Formula & Symmetry & System & Functional & Remark & Result \\
\hline
Pb$_2$Lu$_2$O$_5$ & #123 & - & PBEsol & - & wavenumber of the lowest-lying optical phonon at the Brillouin zone centre (negative if imaginary) -114.2 1/cm \\
CsRbLi2Te2 & P4mm & - & MACE-MPA-0 (machine-learned potential) & - & wavenumber of the lowest-lying optical phonon at the Brillouin zone centre (negative if imaginary) 50.66 1/cm \\
Fe$_2$InTaO$_6$ & #146 & - & PET-OMat-S (machine-learned potential) & - & wavenumber of the lowest-lying optical phonon at the Brillouin zone centre (negative if imaginary) 117.9 1/cm \\
BaLaRu$_2$O$_6$ & #123 & - & PET-OMat-S (machine-learned potential) & - & wavenumber of the lowest-lying optical phonon at the Brillouin zone centre (negative if imaginary) -45.49 1/cm \\
Au$_7$Li & #139 & - & PBEsol & - & wavenumber of the lowest-lying optical phonon at the Brillouin zone centre (negative if imaginary) 52.04 1/cm \\
Ag$_3$CuCl$_8$ & #166 & - & PET-MAD-S 1.6 (machine-learned potential) & - & wavenumber of the lowest-lying optical phonon at the Brillouin zone centre (negative if imaginary) -55.16 1/cm \\
Zr$_4$HfCrN$_6$ & #12 & - & MACE-MPA-0 (machine-learned potential) & - & wavenumber of the lowest-lying optical phonon at the Brillouin zone centre (negative if imaginary) 102.4 1/cm \\
TiAu6Ag & C2/m & - & EAM (force field) & - & wavenumber of the lowest-lying optical phonon at the Brillouin zone centre (negative if imaginary) 50.23 1/cm \\
TiCu2Al5 & I4/mmm & - & HSE06 & - & wavenumber of the lowest-lying optical phonon at the Brillouin zone centre (negative if imaginary) 129.4 1/cm \\
Hg2Zn4SeTe5 & P3m1 & - & r²SCAN & - & wavenumber of the lowest-lying optical phonon at the Brillouin zone centre (negative if imaginary) 13.53 1/cm \\
Sr$_2$MgGeN & #11 & - & PET-OMat-S (machine-learned potential) & - & wavenumber of the lowest-lying optical phonon at the Brillouin zone centre (negative if imaginary) 42.49 1/cm \\
Co4Ag3Al & Cm & - & MACE-MPA-0 (machine-learned potential) & - & wavenumber of the lowest-lying optical phonon at the Brillouin zone centre (negative if imaginary) 66.74 1/cm \\
MnCoAl4O8 & F-43m & - & PBEsol & not the ground state & wavenumber of the lowest-lying optical phonon at the Brillouin zone centre (negative if imaginary) 194.2 1/cm \\
PtRh4 & I4/m & - & HSE06 & - & wavenumber of the lowest-lying optical phonon at the Brillouin zone centre (negative if imaginary) 160.0 1/cm \\
La$_4$Al$_3$In & #12 & - & PET-OMAD-S (machine-learned potential) & - & wavenumber of the lowest-lying optical phonon at the Brillouin zone centre (negative if imaginary) 74.08 1/cm \\
TiMnIrPd & #131 & - & PET-OMat-S (machine-learned potential) & - & wavenumber of the lowest-lying optical phonon at the Brillouin zone centre (negative if imaginary) 88.59 1/cm \\
AgRh$_2$CoAl$_4$ & #166 & - & MACE-MPA-0 (machine-learned potential) & - & wavenumber of the lowest-lying optical phonon at the Brillouin zone centre (negative if imaginary) 103.4 1/cm \\
ScTi$_5$N$_6$ & #12 & - & PET-MAD-S 1.6 (machine-learned potential) & - & wavenumber of the lowest-lying optical phonon at the Brillouin zone centre (negative if imaginary) 190.8 1/cm \\
Ta$_2$VMo$_5$ & #139 & - & PET-MAD-S 1.6 (machine-learned potential) & - & wavenumber of the lowest-lying optical phonon at the Brillouin zone centre (negative if imaginary) 119.2 1/cm \\
KHSe & #9 & - & PBEsol & - & wavenumber of the lowest-lying optical phonon at the Brillouin zone centre (negative if imaginary) 32.03 1/cm; average high-frequency dielectric constant 2.473; strong-absorption onset (α = 10 μm⁻¹) 4.749 eV; reflectance at 589 nm 7.580 %; index of refraction at 589 nm 1.760; k (589 nm) 0.000 \\
Y$_2$Nb$_2$CSi$_2$ & #12 & - & PET-OMat-S (machine-learned potential) & - & wavenumber of the lowest-lying optical phonon at the Brillouin zone centre (negative if imaginary) 125.9 1/cm \\
AgCu8 & I4/mmm & - & EAM (force field) & - & wavenumber of the lowest-lying optical phonon at the Brillouin zone centre (negative if imaginary) 50.22 1/cm \\
NpS & #225 & +1.6% biaxial strain in the (001) plane & SevenNet-0 (machine-learned potential) & - & wavenumber of the lowest-lying optical phonon at the Brillouin zone centre (negative if imaginary) 189.7 1/cm \\
Co3Pt2Cu & C2/m & - & EAM (force field) & - & wavenumber of the lowest-lying optical phonon at the Brillouin zone centre (negative if imaginary) 81.31 1/cm \\
NiAg$_4$Al$_5$ & #156 & - & PET-OMat-S (machine-learned potential) & - & wavenumber of the lowest-lying optical phonon at the Brillouin zone centre (negative if imaginary) 23.16 1/cm \\
Bi$_2$RuCoO$_6$ & #12 & - & MACE-MPA-0 (machine-learned potential) & - & wavenumber of the lowest-lying optical phonon at the Brillouin zone centre (negative if imaginary) -143.4 1/cm \\
C$_4$H$_5$N$_3$Se & #2 & at 1.5 GPa & PET-OMat-S+D3(BJ) (machine-learned potential) & - & wavenumber of the lowest-lying optical phonon at the Brillouin zone centre (negative if imaginary) 46.43 1/cm \\
SnSi$_5$C$_6$ & #115 & - & PBEsol & - & wavenumber of the lowest-lying optical phonon at the Brillouin zone centre (negative if imaginary) 127.0 1/cm \\
LiHS & #26 & - & PBEsol & - & wavenumber of the lowest-lying optical phonon at the Brillouin zone centre (negative if imaginary) 41.61 1/cm; average high-frequency dielectric constant 3.283; long-wavelength refractive index n$_∞$ averaged over polarisation directions 1.812 \\